LDA gives N [C2/c] an effective mass of electrons of 2.32 m_e.